Calculated properties

PtMg2O4 (space group Imma, no. 74) was studied in HSE06, where its computed E_gap equals 2.90 eV.
K5NaCl6 (space group C2/m) was studied in HSE06, where its computed E_gap equals 6.53 eV.
VPuRbS4 (space group P21/m, no. 11) was studied in HSE06, where its computed E_gap equals 1.53 eV.
BeFr2Te2 (space group Ibam, no. 72) was studied in HSE06, where its computed E_gap equals 2.74 eV.
AlSrI (space group R3m, no. 160) was studied in HSE06, where its computed E_gap equals 0.00 eV.
Within HSE06, In2UI4Cl2 (space group C2/m) is found to have a computed E_gap of 2.30 eV.
Within r²SCAN, Zr5Hf2Sc2 (space group C2/m, no. 12) is found to have a computed E_gap of 0.00 eV.
Sc2GeTe (space group R-3m, no. 166) was studied in HSE06, where its computed E_gap equals 0.00 eV.
Within HSE06, TaNb2Te2Se4 (space group P3m1) is found to have a computed E_gap of 0.00 eV.
Within HSE06, Y2MgAu4Si3 (space group P-4m2) is found to have a computed E_gap of 0.00 eV.
Pb4SnSe5 (space group R-3m) was studied in HSE06, where its computed E_gap equals 0.47 eV.
Within HSE06, Ca2AgTlCl6 (space group R3, no. 146) is found to have a computed E_gap of 4.96 eV.
Within HSE06, Bi2CeRb3S6 (space group C2/m, no. 12) is found to have a computed E_gap of 2.92 eV.
Within GW (G₀W₀@r2SCAN), IrP3O9 (space group P-1, no. 2) is found to have a computed E_gap of 5.40 eV.
HgCuCs2Cl6 (space group I4/mmm, no. 139) was studied in r2SCAN+U+rVV10, where its computed E_gap equals 1.17 eV.
Zn2CuSeO6 (space group C2/c, no. 15) was studied in HSE06, where its computed E_gap equals 2.74 eV.